First-principles data

- C9H8BrNO2 (space group P-1): r2SCAN+rVV10 shifted to the HSE06 gap computed blueshift of the absorption onset from the bandgap 0.09 eV, photon energy at which the direct absorption coefficient reaches 10 μm⁻¹ 2.85 eV, direct optical absorption coefficient α at λ = 589 nm 0.00 per μm, ideal PCE at 0.5 μm absorber thickness (direct transitions only) 7.1 %
- tetragonal Cs3Ge2Cl7 (space group #139): r2SCAN+rVV10 shifted to the HSE06 gap computed blueshift of the absorption onset from the bandgap 0.00 eV, photon energy at which the direct absorption coefficient reaches 10 μm⁻¹ 2.65 eV, direct optical absorption coefficient α at λ = 589 nm 6.5 per μm, ideal PCE at 0.5 μm absorber thickness (direct transitions only) 26.6 %
- Li7VAs4 (space group C2/c): r2SCAN shifted to the HSE06 gap computed blueshift of the absorption onset from the bandgap 0.18 eV, photon energy at which the direct absorption coefficient reaches 10 μm⁻¹ 2.01 eV, direct optical absorption coefficient α at λ = 589 nm 19 per μm, ideal PCE at 0.5 μm absorber thickness (direct transitions only) 22.9 %
- rhombohedral Ba3Tl4O9 (space group #146): r2SCAN shifted to the HSE06 gap computed blueshift of the absorption onset from the bandgap 0.77 eV, photon energy at which the direct absorption coefficient reaches 10 μm⁻¹ 2.28 eV, direct optical absorption coefficient α at λ = 589 nm 7.2 per μm, ideal PCE at 0.5 μm absorber thickness (direct transitions only) 15.1 %
- monoclinic Zn3AsICl2 (space group #6): r2SCAN+rVV10 shifted to the HSE06 gap computed blueshift of the absorption onset from the bandgap 0.34 eV, photon energy at which the direct absorption coefficient reaches 10 μm⁻¹ 3.73 eV, direct optical absorption coefficient α at λ = 589 nm 0.00 per μm, ideal PCE at 0.5 μm absorber thickness (direct transitions only) 10.5 %
- Sr4CaTe5 (space group I4/mmm): r2SCAN shifted to the HSE06 gap with spin–orbit coupling computed blueshift of the absorption onset from the bandgap 0.81 eV, photon energy at which the direct absorption coefficient reaches 10 μm⁻¹ 3.29 eV, direct optical absorption coefficient α at λ = 589 nm 0.00 per μm, ideal PCE at 0.5 μm absorber thickness (direct transitions only) 4.1 %
- monoclinic NpPr2Cs2Se6 (space group #12): r2SCAN+rVV10 shifted to the HSE06 gap (remark: 4f levels left out) computed blueshift of the absorption onset from the bandgap 0.21 eV, photon energy at which the direct absorption coefficient reaches 10 μm⁻¹ 3.04 eV, direct optical absorption coefficient α at λ = 589 nm 0.00 per μm, ideal PCE at 0.5 μm absorber thickness (direct transitions only) 9.1 %
- monoclinic ordered SnSe0.25S0.75 (space group #6): r2SCAN+rVV10 shifted to the HSE06 gap computed blueshift of the absorption onset from the bandgap 0.50 eV, photon energy at which the direct absorption coefficient reaches 10 μm⁻¹ 1.99 eV, direct optical absorption coefficient α at λ = 589 nm 15 per μm, ideal PCE at 0.5 μm absorber thickness (direct transitions only) 18.9 %
- rhombohedral LiGe3SbTe5 (space group #160): r2SCAN+rVV10 shifted to the HSE06 gap computed blueshift of the absorption onset from the bandgap 0.05 eV, photon energy at which the direct absorption coefficient reaches 10 μm⁻¹ 1.27 eV, direct optical absorption coefficient α at λ = 589 nm 110 per μm, ideal PCE at 0.5 μm absorber thickness (direct transitions only) 29.9 %
- monoclinic Co2LaRaO5 (space group #12): r2SCAN+U shifted to the HSE06 gap computed blueshift of the absorption onset from the bandgap 0.52 eV, photon energy at which the direct absorption coefficient reaches 10 μm⁻¹ 2.97 eV, direct optical absorption coefficient α at λ = 589 nm 0.00 per μm, ideal PCE at 0.5 μm absorber thickness (direct transitions only) 6.0 %
- monoclinic VSbO2Cl (space group #11): r2SCAN+U shifted to the HSE06 gap computed blueshift of the absorption onset from the bandgap 0.32 eV, photon energy at which the direct absorption coefficient reaches 10 μm⁻¹ 3.96 eV, direct optical absorption coefficient α at λ = 589 nm 0.00 per μm, ideal PCE at 0.5 μm absorber thickness (direct transitions only) 10.5 %
- orthorhombic ZnSr2As2 (space group #72): r2SCAN+rVV10 shifted to the HSE06 gap computed blueshift of the absorption onset from the bandgap 0.52 eV, photon energy at which the direct absorption coefficient reaches 10 μm⁻¹ 2.43 eV, direct optical absorption coefficient α at λ = 589 nm 3.3 per μm, ideal PCE at 0.5 μm absorber thickness (direct transitions only) 18.2 %
- monoclinic RuAg3Sr2O6 (space group #12): r2SCAN shifted to the HSE06 gap computed blueshift of the absorption onset from the bandgap 0.41 eV, photon energy at which the direct absorption coefficient reaches 10 μm⁻¹ 2.69 eV, direct optical absorption coefficient α at λ = 589 nm 0.69 per μm, ideal PCE at 0.5 μm absorber thickness (direct transitions only) 16.2 %
- monoclinic Al2Rb3As3 (space group #11): r2SCAN+rVV10 shifted to the HSE06 gap computed blueshift of the absorption onset from the bandgap 0.17 eV, photon energy at which the direct absorption coefficient reaches 10 μm⁻¹ 2.55 eV, direct optical absorption coefficient α at λ = 589 nm 0.0082 per μm, ideal PCE at 0.5 μm absorber thickness (direct transitions only) 16.1 %
- Na2AsTe2 (space group P212121): r2SCAN+rVV10 shifted to the HSE06 gap computed blueshift of the absorption onset from the bandgap 0.04 eV, photon energy at which the direct absorption coefficient reaches 10 μm⁻¹ 2.12 eV, direct optical absorption coefficient α at λ = 589 nm 9.8 per μm, ideal PCE at 0.5 μm absorber thickness (direct transitions only) 27.0 %
- tetragonal Cu2SrO4 (space group #88): r2SCAN shifted to the HSE06 gap computed blueshift of the absorption onset from the bandgap 0.11 eV, photon energy at which the direct absorption coefficient reaches 10 μm⁻¹ 2.58 eV, direct optical absorption coefficient α at λ = 589 nm 0.00 per μm, ideal PCE at 0.5 μm absorber thickness (direct transitions only) 13.8 %
- trigonal Mn3Rb6Cl14 (space group #143): r2SCAN+U+rVV10 shifted to the HSE06 gap computed blueshift of the absorption onset from the bandgap 0.06 eV, photon energy at which the direct absorption coefficient reaches 10 μm⁻¹ 2.83 eV, direct optical absorption coefficient α at λ = 589 nm 1.1 per μm, ideal PCE at 0.5 μm absorber thickness (direct transitions only) 17.0 %
- PdBrF (space group R-3m): r2SCAN+rVV10 shifted to the HSE06 gap computed blueshift of the absorption onset from the bandgap 0.41 eV, photon energy at which the direct absorption coefficient reaches 10 μm⁻¹ 3.01 eV, direct optical absorption coefficient α at λ = 589 nm 0.00 per μm, ideal PCE at 0.5 μm absorber thickness (direct transitions only) 10.2 %
- 2H-BaCoO3 (space group P63/mmc): r2SCAN+U shifted to the HSE06 gap computed blueshift of the absorption onset from the bandgap 0.32 eV, photon energy at which the direct absorption coefficient reaches 10 μm⁻¹ 3.14 eV, direct optical absorption coefficient α at λ = 589 nm 0.00 per μm, ideal PCE at 0.5 μm absorber thickness (direct transitions only) 5.0 %
- monoclinic TcHg2Cl8 (space group #12): r2SCAN+rVV10 shifted to the HSE06 gap computed blueshift of the absorption onset from the bandgap 0.03 eV, photon energy at which the direct absorption coefficient reaches 10 μm⁻¹ 3.13 eV, direct optical absorption coefficient α at λ = 589 nm 0.00 per μm, ideal PCE at 0.5 μm absorber thickness (direct transitions only) 9.2 %
- monoclinic YBa3Sb3 (space group #15): r2SCAN+rVV10 shifted to the HSE06 gap computed blueshift of the absorption onset from the bandgap 0.28 eV, photon energy at which the direct absorption coefficient reaches 10 μm⁻¹ 1.62 eV, direct optical absorption coefficient α at λ = 589 nm 29 per μm, ideal PCE at 0.5 μm absorber thickness (direct transitions only) 19.9 %
- monoclinic PtTeSe4 (space group #12): r2SCAN+rVV10 shifted to the HSE06 gap computed blueshift of the absorption onset from the bandgap 0.27 eV, photon energy at which the direct absorption coefficient reaches 10 μm⁻¹ 1.10 eV, direct optical absorption coefficient α at λ = 589 nm 43 per μm, ideal PCE at 0.5 μm absorber thickness (direct transitions only) 9.8 %
- monoclinic U2Tl2O7 (space group #12): r2SCAN shifted to the HSE06 gap with spin–orbit coupling computed blueshift of the absorption onset from the bandgap 0.20 eV, photon energy at which the direct absorption coefficient reaches 10 μm⁻¹ 3.69 eV, direct optical absorption coefficient α at λ = 589 nm 0.00 per μm, ideal PCE at 0.5 μm absorber thickness (direct transitions only) 5.9 %
- orthorhombic Ce3NaS6 (space group #36): r2SCAN shifted to the HSE06 gap computed blueshift of the absorption onset from the bandgap 0.01 eV, photon energy at which the direct absorption coefficient reaches 10 μm⁻¹ 0.57 eV, direct optical absorption coefficient α at λ = 589 nm 32 per μm, ideal PCE at 0.5 μm absorber thickness (direct transitions only) 12.7 %
- Sr5Ca3Si4 (space group Pm): r2SCAN shifted to the HSE06 gap computed blueshift of the absorption onset from the bandgap 0.02 eV, photon energy at which the direct absorption coefficient reaches 10 μm⁻¹ 1.68 eV, direct optical absorption coefficient α at λ = 589 nm 53 per μm, ideal PCE at 0.5 μm absorber thickness (direct transitions only) 25.9 %
- orthorhombic InMnBa2S5 (space group #36): r2SCAN+rVV10 shifted to the HSE06 gap computed blueshift of the absorption onset from the bandgap 0.15 eV, photon energy at which the direct absorption coefficient reaches 10 μm⁻¹ 1.16 eV, direct optical absorption coefficient α at λ = 589 nm 12 per μm, ideal PCE at 0.5 μm absorber thickness (direct transitions only) 26.6 %
- trigonal Np2AgRb3O9 (space group #164): r2SCAN shifted to the HSE06 gap computed blueshift of the absorption onset from the bandgap 0.55 eV, photon energy at which the direct absorption coefficient reaches 10 μm⁻¹ 2.98 eV, direct optical absorption coefficient α at λ = 589 nm 0.00 per μm, ideal PCE at 0.5 μm absorber thickness (direct transitions only) 8.2 %
- tetragonal AlAgGeTe4 (space group #82): r2SCAN+rVV10 shifted to the HSE06 gap computed blueshift of the absorption onset from the bandgap 0.68 eV, photon energy at which the direct absorption coefficient reaches 10 μm⁻¹ 1.95 eV, direct optical absorption coefficient α at λ = 589 nm 28 per μm, ideal PCE at 0.5 μm absorber thickness (direct transitions only) 14.7 %
- rhombohedral Mg3AsN (space group #167): r2SCAN shifted to the HSE06 gap computed blueshift of the absorption onset from the bandgap 0.06 eV, photon energy at which the direct absorption coefficient reaches 10 μm⁻¹ 2.76 eV, direct optical absorption coefficient α at λ = 589 nm 0.00 per μm, ideal PCE at 0.5 μm absorber thickness (direct transitions only) 15.6 %
- monoclinic ordered K0.5Na1.5AuSb (space group #6): r2SCAN+rVV10 shifted to the HSE06 gap computed blueshift of the absorption onset from the bandgap 0.45 eV, photon energy at which the direct absorption coefficient reaches 10 μm⁻¹ 1.42 eV, direct optical absorption coefficient α at λ = 589 nm 24 per μm, ideal PCE at 0.5 μm absorber thickness (direct transitions only) 18.3 %
- KNiRhS3 (space group P21/m): r2SCAN shifted to the HSE06 gap computed blueshift of the absorption onset from the bandgap 0.37 eV, photon energy at which the direct absorption coefficient reaches 10 μm⁻¹ 2.26 eV, direct optical absorption coefficient α at λ = 589 nm 2.2 per μm, ideal PCE at 0.5 μm absorber thickness (direct transitions only) 16.4 %
- GdH3 (space group P-3c1): r2SCAN shifted to the HSE06 gap computed blueshift of the absorption onset from the bandgap 1.64 eV, photon energy at which the direct absorption coefficient reaches 10 μm⁻¹ 2.66 eV, direct optical absorption coefficient α at λ = 589 nm 0.60 per μm, ideal PCE at 0.5 μm absorber thickness (direct transitions only) 3.4 %